DFT results

Q: What does DFT (r2SCAN) give for NiZnAs (#216)?
A: The shear modulus G is 31 GPa and the Young's modulus of elasticity is 87 GPa.

Task: estimate the DFT (r2SCAN) result for WFeSi (#216).
Answer: theoretical density 10.62 g/cm³, signed distance to the hull of all other phases (positive above) 97 meV/atom and cohesion energy 5.93 eV atom⁻¹

Q: What does Boltzmann equation in r²SCAN+U give for Ni6PtO8 (#225) (temperature: 300)?
A: The average frequency-normalised phonon broadening at room temperature from r2SCAN+U Boltzmann transport calculations is 1.90 % and the κC/(κP + κC) at room temperature (r2SCAN+U phonon BTE) is 2.41 %.

Q: What does r²SCAN+rVV10 give for HgTe2 (#205)?
A: The ΔEf is -0.01 eV atom⁻¹.

Task: estimate the perturbation theory (r²SCAN) result for chalcopyrite MgSnAs2 (I-42d) (temperature: 600, bands: hse06, carriers: electrons, doping: 19).
Answer: electronic dielectric constant supplied to AMSET 9.6

Task: estimate the hybrid DFT (HSE06) result for Ba3LaAlGeO8 (#7).
Answer: theoretical bandgap energy 5.57 eV

Q: What does DFT (r2SCAN) give for Li4Ca3O5 (#166)?
A: The ΔEf is -2.59 eV atom⁻¹.

Task: estimate the DFT (r2SCAN) result for CoGaGe (#216).
Answer: bulk modulus B0 142 GPa

Task: estimate the r²SCAN+rVV10 result for an ordered Cs0.5K0.5InSb4(011) slab (#31) (remark: may be polar).
Answer: E_surf 0.54 J/m²

Q: What does DFT (r2SCAN) give for CuZn2ScO4 (#164)?
A: The volume per atom is 12.2 Å³ per atom.

Task: estimate the DFT (r2SCAN) result for SrSb4Te6I2 (C2221).
Answer: ΔEf -0.47 eV atom⁻¹

Q: What does anisotropic Eliashberg theory in r²SCAN give for ScMoC2 (#194) (spin-orbit: if heavy)?
A: The anisotropic Migdal–Eliashberg critical temperature Tc (r²SCAN, SOC-corrected where applicable) is 48.9 K.

Task: estimate the r²SCAN+rVV10 result for CaGd2ThAs4 (#13).
Answer: theoretical density 7.03 g/cm³, cohesion energy 5.35 eV atom⁻¹ and density of states at the Fermi level 0.008 per eV per atom

Task: estimate the DFT (r2SCAN) result for La6Ga24Sb29 (#164).
Answer: bulk modulus B0 51 GPa

Task: estimate the r²SCAN, from the optical spectrum result for MgHfZrN3 (#44).
Answer: Drude plasma frequency 5.16 eV

Task: estimate the Boltzmann equation in PET-MAD, on a structure that the potential relaxed and DFT didn't result for CsK2VSe4 (#62) (temperature: 300).
Answer: fractional contribution of the wave-like channel to κph at room temperature from the BTE using a machine-learning potential (MLP) 40.86 %, 4ph share of the total scattering rate of heat-carrying phonons at room temperature (phonon BTE with an ML potential) 17.4 %, thermal-conductivity-weighted median phonon mean free path at room temperature from the BTE with a machine-learning interatomic potential 7.9 nm, a-axis lattice thermal conductivity at room temperature (BTE, machine-learned potential) 0.36 W/(m K), lattice contribution to the thermal conductivity along b at room temperature (Boltzmann transport, ML interatomic potential) 0.31 W/(m K) and c-axis lattice thermal conductivity at room temperature from the Boltzmann transport equation with a machine-learned potential 0.29 W/(m K)

Q: What does r²SCAN+U give for InMoO2 (R-3m)?
A: The volume per atom is 14.6 Å³ per atom.

Task: estimate the r²SCAN+rVV10 result for Ti3Ru2OsP3 (#62).
Answer: shear modulus G 115 GPa and Young's modulus of elasticity 299 GPa

Q: What does hybrid DFT (HSE06) give for ordered ZnGe0.5Si0.5As2 (#7)?
A: The magnetic moment per atom is 0.00 μB/atom.

Q: What does DFT (r2SCAN) give for a VMo3N(001) slab (#129)?
A: The E_surf is 1.81 J/m².

Q: What does r²SCAN+D4 give for Al4V2O11 (#155)?
A: The ΔEf is -2.93 eV atom⁻¹.

Task: estimate the AMSET (r²SCAN's bands fitted to HSE06's, with spin-orbit coupling) result for ZnSb2O6 (P42/mnm).
Answer: fraction of electron scattering due to polar phonons in the pure crystal at room temperature 95 %, ratio of the maximum n-type power factor along the best axis to the worst-axis power factor at the same carrier concentration (AMSET, 300 K) 1.2, AMSET power factor at room temperature and optimal electron doping along the most favourable axis 4.1 μW/(cm K²), σ (AMSET, ne = 10¹⁹ cm⁻³, T = 300 K) 251 S/cm and electron drift mobility μ computed using AMSET at a carrier density of 10¹⁹ cm⁻³ and 300 K 157 cm²/Vs

Task: estimate the r²SCAN, static, by perturbation theory result for YAB (YAl3(BO3)4) (#155).
Answer: largest static nonlinear optical coefficient d for parallel polarisations 1.84 pm/V and powder average of the second-order non-linear coefficient d at zero frequency 1.27 pm/V

Task: estimate the DFT (r2SCAN) result for MgMnV(BO3)2 (#34).
Answer: largest local moment 4.16 Bohr magnetons, Js 0.22 T and E(lowest non-FM order) − E(FM) -62.2 meV per magnetic atom

Q: What does r²SCAN+rVV10 give for KSn2N2 (R-3m)?
A: The theoretical density is 5.90 g/cm³, the cohesion energy is 3.57 eV atom⁻¹ and the density of states at the Fermi level is 0.145 per eV per atom.

Q: What does MPB, on r²SCAN with the gap of HSE06 give for HfSnGeO6 (#102)?
A: The min. wavelength for anomalous dispersion (negative β2) in a waveguide is 547 nm.

Q: What does rev-vdW-DF2 give for Ag2Te (#164)?
A: The ΔEf is 0.13 eV atom⁻¹.
In experiments on Ag2Te (P21/c), the formation enthalpy is -37.24 kJ/mol.

Task: estimate the r²SCAN+rVV10 result for MgSi2P2Cl2 (#160).
Answer: a-axis lattice thermal conductivity at room temperature (r2SCAN, phonon BTE) 45.87 W/(m K), r2SCAN lattice thermal conductivity κL in the b direction at room temperature from the phonon Boltzmann equation 45.87 W/(m K), c-axis κ_lat at room temperature from first-principles Boltzmann transport (r²SCAN) 1.00 W/(m K), phonon mean free path at 50% cumulative lattice thermal conductivity at room temperature (BTE, r2SCAN) 112.2 nm, isotopically pure average lattice thermal conductivity at room temperature (r2SCAN, BTE) 32.01 W/(m K) and 4-phonon to total scattering rate ratio for heat-carrying modes (phonon BTE, r2SCAN, 300 K) 9.0 %

Q: What does HSE06+D3 give for SmInS3 (#11) (remark: 4f levels left out)?
A: The theoretical lowest direct bandgap is 2.25 eV.

Q: What does hybrid DFT (HSE06) give for BeAl2SiO6 (#137) (temperature: 300)?
A: The lattice thermal cond. κ_latt ∥ c (T = 300 K, HSE06, Boltzmann eq.) is 24.34 W/(m K).

Task: estimate the DFT (r2SCAN) result for HgZnGeS4 (#82).
Answer: shear modulus G 21 GPa and Young's modulus of elasticity 54 GPa

Q: What does r²SCAN, with independent particles give for Sr2Nb5O9 (#123)?
A: The k_film(365 nm) is 1.27 and the thin-film refractive index (n) at λ = 365 nm is 1.99.